Computed values

Q: What does a collision-limit estimate on r2SCAN-D4//PBE0-D3(BJ) give for the gas-phase reaction LiBr → Li + Br (remark: not checked against measurements)?
A: The log10(k∞,max/s⁻¹) at 200 °C is -30.0, the log10(k∞,max/s⁻¹) at 300 °C is -22.2 and the log10(k∞,max/s⁻¹) at 400 °C is -16.7.

Task: estimate the PBEsol on HSE06 geometries result for substitutional N on the O site (N_O) in cubic Y₂O₃ (charge +2, spin 1/2, about C1 symmetry, nucleus: O with 1 N at 1.38 Å and 3 Y at 2.27 to 2.57 Å, 1.38 Å from the atom with the most spin).
Answer: Fermi contact hyperfine coupling a_iso of ¹⁷O -10.3 MHz, ¹⁷O dipolar hyperfine coupling T (A∥ = a_iso + 2T) -42.6 MHz, electric quadrupole interaction constant eQV_zz/h of O-17 -10.1 MHz and Voronoi spin population of the atom 0.254 electrons

Q: What does ωB97X-D3(BJ) give for gaseous Ta(SiH3)F4⁻ (doublet, anion of: tetrafluoro(silyl)tantalum)?
A: The stockholder (Hirshfeld) charge on Ta is 0.52 e, the Hirshfeld partial charge on the silyl ligand is -0.27 e, the min. signed Hirshfeld charge on one F atom is -0.35 e, the highest Hirshfeld charge on any F atom is -0.27 e, the Hirshfeld ρs(Ta) is 0.76 and the Hirshfeld ρ_spin(SiH₃) is 0.10.

Q: What does HSE06 (relaxed in HSE06) give for a-In-Ga-Zn-O (In:Ga:Zn = 3:1:1) containing an O_i defect (site relaxing to a peroxide at q = 0, with O–Zn = 1.97 Å and O–Ga = 2.04 Å on one O, O–In = 2.09 and 2.19 Å on the other) (remark: a learned potential made the glass; not checked against measurements, and a related check on crystals missed; the RPA puts such levels lower in energy; one site in one model)?
A: The Ec − ε(-2/0) is 0.40 eV.